cupromolybdite (Cu<sub>3</sub>Mo<sub>2</sub>O<sub>9</sub>); r2SCAN+U; shear modulus 29 GPa; Young's modulus 73 GPa
Ta<sub>3</sub>Al (space group Pm-3n); revTPSS; magnetic moment 0.00 μB per atom
VFe<sub>4</sub>Co (space group P3m1); GGA-PBEsol; phonon-limited resistivity at 300 K along the best direction 27.90 μΩ cm; mean spin polarisation of a current that phonons alone scatter -15 %; size of the mean spin polarisation of a current that phonons alone scatter 15 %; largest spin polarisation along any direction of a current that phonons alone scatter 24 %
La<sub>2</sub>Sc<sub>2</sub>O (space group P-3m1), (01-12) slab; r²SCAN; work function 2.95 eV
YMoB<sub>4</sub> (space group Pbam), temperature: 300; Boltzmann equation in the hybrid HSE06; mean lattice thermal conductivity at 300 K by the Boltzmann equation in HSE06 49.35 W/(m K); lattice thermal conductivity in its worst direction at 300 K by the Boltzmann equation in HSE06 44.71 W/(m K); ratio of the best direction's lattice thermal conductivity to the worst's at 300 K by the Boltzmann equation in HSE06 1.22; mean width of the phonons, as a share of their frequency, at 300 K by the Boltzmann equation in HSE06 0.36 %; share of the lattice thermal conductivity that is tunnelling between modes at 300 K by the Boltzmann equation in HSE06 0.57 %
RbCO<sub>2</sub>N<sub>5</sub> (space group Cc); r²SCAN; electronic permittivity 2.51
KBa4Bi3O (space group I4/mcm); r²SCAN; magnetic moment 0.00 μB per atom
In<sub>2</sub>S<sub>3</sub> (space group R-3c), temperature: 300, bands: hse06, carriers: holes, doping: 19; AMSET without the carriers' screening of phonons (r2SCAN's bands fitted to HSE06's, with spin-orbit coupling); mobility of holes at 300 K by AMSET 23 cm²/(V s); mobility of holes at 300 K by AMSET along the second-best axis 25 cm²/(V s); share of polar phonons in the pure crystal's scattering of holes at 300 K 99 %; rate at which polar phonons scatter holes in the pure crystal at 300 K 87.3 per ps; mobility with 10¹⁹ holes per cm³ at 300 K by AMSET 18 cm²/(V s); conductivity with 10¹⁹ holes per cm³ at 300 K by AMSET 28 S/cm
Mg<sub>2</sub>InSbN<sub>4</sub> (space group Pmn2<sub>1</sub>), temperature: 300, mass of: In, mass: 24.3; Boltzmann equation in the hybrid HSE06, with In's mass set to 24.3; mean lattice thermal conductivity at 300 K by the Boltzmann equation in HSE06, with one element's mass changed 54.08 W/(m K); lattice thermal conductivity in its best direction at 300 K by the Boltzmann equation in HSE06, with one element's mass changed 59.89 W/(m K); lattice thermal conductivity in its worst direction at 300 K by the Boltzmann equation in HSE06, with one element's mass changed 45.01 W/(m K); ratio of the best direction's lattice thermal conductivity to the worst's at 300 K by the Boltzmann equation in HSE06, with one element's mass changed 1.33; mean lattice thermal conductivity with one isotope of each element at 300 K by the Boltzmann equation in HSE06, with one element's mass changed 56.28 W/(m K); mean width of the phonons, as a share of their frequency, at 300 K by the Boltzmann equation in HSE06, with one element's mass changed 0.40 %
YBi<sub>3</sub>Te<sub>6</sub> (space group R3m); HSE06+D3; calculated band gap 0.91 eV
ordered Ga<sub>0.2</sub>Al<sub>0.8</sub>Sb (space group Imm2); r2SCAN+rVV10; volume 29.1 Å³ per atom
ZnSc2S4 (space group Fd-3m); r²SCAN; lattice thermal conductivity along a at 300 K by the Boltzmann equation in r2SCAN 9.05 W/(m K); lattice thermal conductivity along b at 300 K by the Boltzmann equation in r2SCAN 9.05 W/(m K); lattice thermal conductivity along c at 300 K by the Boltzmann equation in r2SCAN 9.05 W/(m K); free path beyond which half of the heat is carried at 300 K by the Boltzmann equation in r2SCAN 133.2 nm; mean lattice thermal conductivity with one isotope of each element at 300 K by the Boltzmann equation in r2SCAN 9.14 W/(m K); share of the heat-carrying phonons' scattering that is by four-phonon collisions at 300 K by the Boltzmann equation in r2SCAN 5.7 %
LaCrOSe2 (space group Pnma); r²SCAN; formation energy -2.17 eV per atom
Li<sub>2</sub>FeInO<sub>4</sub> (space group I-4m2); r²SCAN; quadrupole splitting of ⁵⁷Fe 0.62 mm/s
UHf<sub>4</sub>N<sub>5</sub> (space group R-3m); r²SCAN; density 13.94 g/cm³; energy above competing phases 14 meV/atom; cohesive energy 7.34 eV/atom; states at Fermi level 0.35 per eV per atom
NaP<sub>4</sub>N<sub>7</sub> (space group C2/c), temperature: 300, mass of: Na, mass: 92.0; Boltzmann equation in the hybrid HSE06, with Na's mass set to 92; mean lattice thermal conductivity at 300 K by the Boltzmann equation in HSE06, with one element's mass changed 12.83 W/(m K); mean lattice thermal conductivity with one isotope of each element at 300 K by the Boltzmann equation in HSE06, with one element's mass changed 12.84 W/(m K); mean width of the phonons, as a share of their frequency, at 300 K by the Boltzmann equation in HSE06, with one element's mass changed 1.16 %; share of the lattice thermal conductivity that is tunnelling between modes at 300 K by the Boltzmann equation in HSE06, with one element's mass changed 3.79 %; share of the heat-carrying phonons' scattering that is by four-phonon collisions at 300 K by the Boltzmann equation in HSE06, with one element's mass changed 9.1 %; free path beyond which half of the heat is carried at 300 K by the Boltzmann equation in HSE06, with one element's mass changed 16.2 nm